Simulation summary

[r2SCAN+SOC] HfSnS2 (10-10) (space group R-3m, rhombohedral), film 10.0 angstroms in thickness: theoretical Eg = 0.00 eV
[HSE06 hybrid DFT] LaPdCd (space group P31m, trigonal), neutral interstitial palladium (Pd_i), calculated in a cell of 27 atoms: density of electronic states g(E) within roughly 0.4 eV on either side of the Fermi level = 0.548 states/eV per atom
[r2SCAN+D4] In5AlN3As3 (space group Cm), neutral N vacancy (site 2 of 3), 36-atom cell: density of electronic states g(E) within roughly 0.4 eV on either side of the Fermi level = 0.105 states/eV per atom
[SOGGA] NbPd9Ag2 (space group P4/mmm), Cd substituting for Ag, 1 in 4: density of electronic states g(E) within roughly 0.4 eV on either side of the Fermi level = 0.833 states/eV per atom
[GGA-PBEsol] YO2 (010) (space group C2/m, monoclinic), film 5.6 angstroms in thickness: specific surface energy = 1.45 J/m^2
[r2SCAN meta-GGA] Mg8PSe7 (space group Imma, orthorhombic), pair arrangement: intermediate: total spin moment ms of the cell = 2 Bohr magnetons, largest atomic spin magnetic moment = 0.488 Bohr magnetons, E_int of the pair (< 0 for attraction) = -0.034 eV
[HSEsol] RuCuZn2 (11-20) (space group R-3m, rhombohedral), film 13.4 angstroms in thickness: density of electronic states g(E) within roughly 0.2 eV on either side of the Fermi level = 0.311 states/eV per atom
[HSE12s] WP2 (space group Cmc21): density of electronic states g(E) within roughly 0.4 eV on either side of the Fermi level = 0.135 states/eV per atom